First-principles data

formula; case; method; remark; Hf 4f7/2 binding energy shift relative to the substrate peak [eV]; final-state term of ΔEB(Hf 4f7/2) relative to the substrate peak [eV]
fluorinated m-HfO2(-111) at a coverage of 18.3 F atoms nm⁻²; "surface Hf atom (bonded to 4 F and 4 O; 2.2 Å below the adsorbate-free surface's top heavy atom) beside intact adsorbed ZnEt2, coverage 0.76 per nm²"; r²SCAN ΔSCF on r²SCAN+rVV10 geometries; "its lab check passed, but had no case like this; the surface is metastable, as it has a lower form; a bond of the surface opens; less sure, as electrons probably drifted into a level that the hole pulls down; less sure for a transition metal in a compound"; 0.97; 0.30